Within r2SCAN, static, by perturbation theory, BiAuP2S6 (R3) is found to have a powder average of the second-order non-linear coefficient d at zero frequency of 21.53 pm/V and a maximum static SHG coefficient for parallel polarizations of 30.73 pm/V. NdPdSb2 (P4/nmm, #129) was studied in r²SCAN (remark: 4f levels left out), where its calculated band-gap energy equals 0.0 eV. NaSe2Ta (P6_3/mmc, #194) (temperature: 300) was studied in r2SCAN+rVV10, where its c-axis κ_lat at 300 K from first-principles Boltzmann transport (r²SCAN) equals 3.90 W m⁻¹ K⁻¹. Within r²SCAN, Cs4Se4V (P-43n, #218) is found to have an E_form of -1.3 eV atom⁻¹.